Calculated properties

Calculations on initially clean rutile SnO$_2$(110) with 4.7 adsorbed HF molecules per nm² (1.29 nm² supercell) with r2SCAN+rVV10 (remark: sensitive to the slab's thickness) yield an E$_{HOMO}$ of the slab's top half (vs. vacuum level) of -8.61 eV and a conduction band minimum of the slab's upper half relative to vacuum of -5.86 eV.

Calculations on initially clean Cu$_2$O(111) with 4.8 adsorbed HCl molecules per nm² (1.24 nm² supercell) with r2SCAN+rVV10 (remark: a rebuilt layer, which a real surface needn't reach) yield an E$_{HOMO}$ of the slab's top half (vs. vacuum level) of -6.00 eV and a conduction band minimum of the slab's upper half relative to vacuum of -4.90 eV.

With HSE06//r2SCAN+rVV10, we obtain for the reconstructed clean β-Ga$_2$O$_3$(010) surface after adsorption of 10.2 HCl molecules per nm² (1.37 nm² supercell) (remark: a rebuilt layer, which a real surface needn't reach) an E$_{HOMO}$ of the slab's top half (vs. vacuum level) of -9.08 eV and a conduction band minimum of the slab's upper half relative to vacuum of -4.00 eV.

Calculations on GaN(0001), with three F for every four top Ga atoms, after replacing 5.7 N per nm² by 3 F each (1.05 nm² cell) with HSE06//r2SCAN+rVV10 (remark: a rebuilt layer, which a real surface needn't reach; the polar slab has an unscreened field) yield an E$_{HOMO}$ of the slab's top half (vs. vacuum level) of -9.13 eV and a conduction band minimum of the slab's upper half relative to vacuum of -5.50 eV.

With r2SCAN+rVV10, we obtain for fluorinated α-Al2O3(0001), with 15.3 bridging F per nm² (1.37 nm² supercell) an E$_{HOMO}$ of the slab's top half (vs. vacuum level) of -9.32 eV and a conduction band minimum of the slab's upper half relative to vacuum of -1.61 eV.

Calculations on initially bare rutile GeO2(110), after replacing 2.8 O per nm² by 2 Cl each (1.07 nm² cell) with r2SCAN+rVV10 (remark: sensitive to the slab's thickness) yield an E$_{HOMO}$ of the slab's top half (vs. vacuum level) of -8.02 eV and a conduction band minimum of the slab's upper half relative to vacuum of -5.24 eV.

Calculations on (2×1)-reconstructed Ge(100) with OH/H-capped dimers (one of each per dimer, every OH on the same side of the row) after OH→F exchange of 0.8 per nm² (1.28 nm² supercell) with r2SCAN+rVV10 (remark: this method missed its lab check on level shifts) yield an E$_{HOMO}$ of the slab's top half (vs. vacuum level) of -5.31 eV and a conduction band minimum of the slab's upper half relative to vacuum of -3.94 eV.

With r2SCAN+rVV10, we obtain for AlN(10$\bar{1}$0) with one OH on each top Al and one H on each top N, after 2.2 OH per nm² are replaced by Br (0.93 nm² supercell) (remark: the starting surface has a lower form) an E$_{HOMO}$ of the slab's top half (vs. vacuum level) of -7.33 eV and a conduction band minimum of the slab's upper half relative to vacuum of -2.44 eV.

With r2SCAN+rVV10, we obtain for 4H-SiC(000-1), with one H on each top C atom, after replacing 6.1 H per nm² by Br (0.98 nm² cell) (remark: on the hexagonally stacked one of this polytype's two terraces; this method missed its lab check on level shifts) an E$_{HOMO}$ of the slab's top half (vs. vacuum level) of -5.75 eV and a conduction band minimum of the slab's upper half relative to vacuum of -3.01 eV.